Calculated properties

crystal & case & method & remark & result \\
\hline
anatase TiO2 with 1 Ti replaced by Si in a supercell of 8 formula units & (001) film, -2% epitaxial strain, P-42m structure & r²SCAN+rVV10 & not checked against measurements; its symmetry isn't settled & fraction of O character at the top of the valence band 0.95; fraction of Ti character at the top of the valence band 0.05; Ti weight at the conduction band minimum (CBM) 0.98 \\
perovskite (BaTiO3)_8 containing 4 substitutional Ca at Ba positions & one quasi-random cell, stress-free, space group Pmm2 & r²SCAN+rVV10 & not checked against measurements & fraction of O character at the top of the valence band 0.99; Ti weight at the conduction band minimum (CBM) 0.95 \\
anatase TiO2 with 3 Te for Ti in 8 formula units & one quasi-random cell, stress-free, space group P1 & r²SCAN+rVV10 & not checked against measurements; the anatase cell is partly reconstructed & fraction of O character at the top of the valence band 0.78; fraction of Te character at the top of the valence band 0.16; fraction of Ti character at the top of the valence band 0.07; Ti weight at the conduction band minimum (CBM) 0.95 \\
Ruddlesden-Popper Sr3Hf2O7 & (001) film at -2% biaxial strain, space group C2/c & r²SCAN+rVV10 & not checked against measurements & fraction of O character at the top of the valence band 0.93; fraction of Hf character at the top of the valence band 0.05; Hf weight at the conduction band minimum (CBM) 0.67; Sr weight at the conduction band minimum (CBM) 0.26; O weight at the conduction band minimum (CBM) 0.08 \\
rutile TiO2 with 2 Al_Ti and 1 V_O per 8-f.u. cell & most stable candidate in the search, (101) layer of P1 symmetry locked in plane to the RuO2 lattice & r²SCAN+rVV10 & not checked against measurements & fraction of O character at the top of the valence band 0.98; Ti weight at the conduction band minimum (CBM) 0.89; O weight at the conduction band minimum (CBM) 0.09 \\
anatase-phase TiO2/SnO2 superlattice with (001) interfaces & fully relaxed P-4m2 cell, repeat of 3 + 1 cation layers & r²SCAN+rVV10 & not checked against measurements & fraction of O character at the top of the valence band 0.97; Ti weight at the conduction band minimum (CBM) 0.98 \\
anatase TiO2 with 2 Er for Ti and 1 O vacancy in 8 formula units & lowest arrangement found, stress-free, space group P1 & r²SCAN+rVV10 & not checked against measurements; the anatase cell is probably only metastable; the anatase cell is partly reconstructed; 4f levels left out & fraction of O character at the top of the valence band 0.90; fraction of Ti character at the top of the valence band 0.07; Ti weight at the conduction band minimum (CBM) 0.94; O weight at the conduction band minimum (CBM) 0.05 \\
perovskite SrTiO3 with 2 Sc substituting for Ti and 1 O vacancy per 4 formula units & stress-free Cm structure, most stable atomic arrangement found & r²SCAN+rVV10 & not checked against measurements & fraction of O character at the top of the valence band 0.97; Ti weight at the conduction band minimum (CBM) 0.74; Sc weight at the conduction band minimum (CBM) 0.17; O weight at the conduction band minimum (CBM) 0.05; Sr weight at the conduction band minimum (CBM) 0.05 \\